## aqueous complexation [Ga(C2O4)2(H2O)2]⁻ + C2O4²⁻ = [Ga(C2O4)3]³⁻ + 2 H2O, ligand, in any protonation state: oxalate
PBE0-D3(BJ)/SMD//B3LYP-D4 with 12 explicit outer waters results
remark: the same calculation in ωB97M-V/SMD missed its lab check; the method's mean absolute error on like measurements is 3.3 log units
log10 of the stability constant at 25 °C: 3.7

## β-Ga2O3(010) carrying OH groups at 5.8 per nm² terminal and 5.8 per nm² bridging, reaction O-H* + SiCl4 → O-SiCl3* + HCl (first ligand exchange), calculated in a cell of 1.37 square nanometers
RPBE//r2SCAN+rVV10 results
remark: not checked against measurements; includes a rearrangement of the surface; other bonds change too
ΔE_ads of the pre-reaction complex (negative when bound): 1.14 eV

## 4H-SiC slab with SiO2-covered polar surfaces, O atom (bonded to 2 Si at 1.65 to 1.69 Å with an angle of 144°; 1.1 Å from the defect's centre; 0.4 Å into the 4H-SiC from the interface at the Si face (0001) of 4H-SiC) at a C vacancy (charge 0; 1.3 Å into the 4H-SiC from the interface at the Si face (0001) of 4H-SiC) in a stack
HSE06 ΔSCF results
remark: atoms' shifts narrowly missed their lab check; one small model of the interface; atoms move off their sites; includes this model's interface dipole
O 1s core-level shift with respect to the mean binding energy in the interior of a-SiO2 without the defect: -0.84 eV

## InF3 + HBr → InBrF2 + HF (gas-phase protonolysis)
ωB97X-D3(BJ) results
length of the reacting In–F bond in the first reactant: 1.92 Å
Mayer's bond order for the reacting indium-fluorine bond in the first-listed reactant: 0.91
Hirshfeld partial charge on the In atom of the first reactant: 0.99 e
H–Br bond length (reacting bond, second reactant): 1.42 Å
Mayer bond index for the H-Br bond that reacts in the second reactant: 0.99

## ordered Hf0.5Zr0.5O2 [Pc, #7], complex of a strontium dopant on a hafnium site and a titanium dopant on a hafnium site, polar orthorhombic phase, Hf and Zr in alternate (001) planes, charge -2, atom: Sr with 8 O at 2.26 to 3.05 Å, part of the defect
r²SCAN results
net Bader charge on Sr in the ground state: 1.59 e

## C adatom on Mo(211)
transition-state theory on r2SCAN+rVV10 results
remark: this method missed its lab check on barriers; the slab's magnetism may be an artefact
k_hop,2 per path, second-easiest direction (T = 25 °C): 2.7e-05 s⁻¹
k_hop,2 per path, second-easiest direction (T = 100 °C): 0.086 s⁻¹
k_hop,2 per path, second-easiest direction (T = 250 °C): 830 s⁻¹
k_hop,2 per path, second-easiest direction (T = 400 °C): 130000 s⁻¹

## Si–Ge bond cleavage in Si(OH)3-GeH3 (SiGe cluster model) by OH⁻ and N(CH3)4⁺ in aqueous solution, associative route in 1 M pre-associated etchant with 3 extra explicit solvent waters
LC-ωPBE-D3(BJ)/SMD//B3LYP-D4 results
remark: this method missed its lab check; ωB97M-V's barriers for Ge and SiGe are far above those from measured etch rates
Gibbs energy of activation at 25 °C taken as the largest increase from the reactants or any preceding minimum: 57.6 kJ/mol
log10 of the per-bond transition state theory rate in s⁻¹ at 25 °C with 1 M preformed etchant complex: 2.7

## rutile GeO2 [P42/mnm, #136], zinc dopant on a germanium site, charge 0, spin 1, about Cs symmetry, nucleus: Ge with 6 O at 1.82 to 1.95 Å, 1.95 Å from the atom with the most spin
PBEsol on HSE06 geometries results
remark: another electronic state than HSE06's
⁷³Ge quadrupolar coupling constant: 16.8 MHz
∫(ρ↑ − ρ↓) dV over the atom's Voronoi cell: -0.005 electrons

## cubic ordered AlSb0.75As0.25 [P-43m, #215], platinum in an interstitial position, atomically ordered alloy
G₀W₀@r2SCAN + r2SCAN+rVV10 relaxation energies results
remark: a lower state may be missing; spin-orbit coupling matters here, and is left out; less sure for a partly filled d or f shell; not converged with the cell's size; not checked against measurements
trap level E_t − E_v (0/+): 0.18 eV

## Ag at an Al site of the [001] Σ5 (310) symmetric tilt grain boundary in θ-CuAl2, one solute per 0.91 nm² of boundary area
GGA-PBEsol results
remark: not checked against measurements
Rice-Wang ΔW_sep per solute, most favorable free-surface site on either side of the fracture (< 0 embrittling): -0.07 eV

## α-Al2O3 [R-3c, #167], selenium dopant on an oxygen site, charge state q = 0
r2SCAN + T-matrix results
remark: not checked against measurements
lowest-lying phonon scattering resonance frequency, phase-shift derived, sharp or broad: 4.1 THz

## clean Ru(0001), Hf atom (bonded to 4 O, and to Ru of the surface) of intact adsorbed Hf(OEt)4, coverage 0.63 × 10¹⁴ cm⁻²
RPBE ΔSCF on r2SCAN+rVV10 geometries results
remark: its lab check passed, but had no case like this; its calibration, in a metal, may not carry over; less sure for a transition metal in a compound
Hf 4f7/2 binding energy (referenced to the Fermi level, calibrated to one measured line): 15.13 eV

## CFO(a) → CO(a) + F(a) on the Ir(100) facet
optB88-vdW//rev-vdW-DF2 results
remark: not checked against measurements
surface reaction energy ΔE, each adsorbate in its own cell: -0.81 eV

## aqueous In(OH)2(H2O)-PH2 + H2SO4 reaction (In–P cleavage, InP cluster model), 3 additional explicit water molecules, 1 M preassociated etchant, incoming ligand binds to the metal first
r2SCAN-D4/SMD//B3LYP-D4 results
remark: this method missed its lab check; includes the metal's uptake of water; the metal may hold too few waters
free energy ΔG at 25 °C of the first activated complex, for transfer of H, taking the separated reactants as zero: -28.5 kJ/mol
ΔG_INT1 vs. separate reactants (bond unbroken, no new ligand other than H2O on the metal, 25 °C): -61.6 kJ/mol
ΔG‡(TS2) with respect to the separated reactants for In–O bond formation at 25 °C: -24.5 kJ/mol
Gibbs energy ΔG of the In–P bond-breaking transition state TS3 at 25 °C referenced to infinitely separated reactants: -42.5 kJ/mol

## clean GaN(10-10) surface, recoil ejection of N from the surface, one trajectory with 8.135 eV imparted along the outward normal to the topmost atom, N, held to the surface by 3 N-Ga bonds, 0.99 nm² surface cell at 0 K
r2SCAN molecular dynamics results
ΔE_pot(t = 68.63 fs): 6.48 eV
ΔE_pot(t = 87.64 fs): 6.78 eV

## Fe adatom on W(211)
transition-state theory on PBEsol results
remark: the same calculation in r2SCAN+rVV10 missed its lab check on barriers
k_hop,2 per path, second-easiest direction (T = 25 °C): 5.7e-17 s⁻¹
k_hop,2 per path, second-easiest direction (T = 100 °C): 3.4e-11 s⁻¹
k_hop,2 per path, second-easiest direction (T = 250 °C): 0.00013 s⁻¹
k_hop,2 per path, second-easiest direction (T = 400 °C): 0.59 s⁻¹